DFT results

[r2SCAN+rVV10] orthorhombic Sn2S3 (001) covered by cubic Ag (100): shortest interatomic distance across the interface = 2.43 Å, interface dipole potential = -0.404 eV
[r2SCAN+rVV10] tetragonal MgSb2O6 (100) covered by tetragonal Ni3P (110): shortest interatomic distance across the interface = 1.84 Å, interface dipole potential = -1.89 eV
[r2SCAN+rVV10] orthorhombic AlTaO4 (010) covered by trigonal PtSe2 (0001): shortest interatomic distance across the interface = 2.74 Å, interface dipole potential = -0.532 eV
[r2SCAN+rVV10] cubic C (100) covered by cubic ZrOS (100): shortest interatomic distance across the interface = 1.41 Å
[r2SCAN+rVV10] tetragonal Bi2OS2 (001) covered by tetragonal TaRu (101): shortest interatomic distance across the interface = 2.33 Å, interface dipole potential = 0.592 eV
[r2SCAN+rVV10] P3121 GeO2(10-10) on P41212 SiO2(101), fit 2: shortest interatomic distance across the interface = 1.63 Å
[r2SCAN+rVV10] monoclinic ZnV2O6 (10-1) covered by hexagonal LaCu2 (10-11): shortest interatomic distance across the interface = 2.03 Å, interface dipole potential = -2.46 eV
[r2SCAN+rVV10] tetragonal RuIn3 (001) covered by TiSi2 (010) (Cmcm): shortest interatomic distance across the interface = 2.42 Å, interface dipole potential = 0.342 eV
[r2SCAN+rVV10] rhombohedral CuAlO2 (01-12) covered by tetragonal MnPd (001): shortest interatomic distance across the interface = 2.04 Å, interface dipole potential = 0.838 eV
[r2SCAN+rVV10] orthorhombic SiSe2 (010) covered by cubic Ag (110), lattice match 4: shortest interatomic distance across the interface = 2.71 Å, interface dipole potential = 0.331 eV
[r2SCAN+rVV10] hexagonal CdBr2 (0001) [4H polytype] covered by cubic Cu (111): shortest interatomic distance across the interface = 2.87 Å, interface dipole potential = 0.567 eV
[r2SCAN+rVV10] cubic MgAl2O4 (100) covered by cubic ZnCr2O4 (100): shortest interatomic distance across the interface = 1.89 Å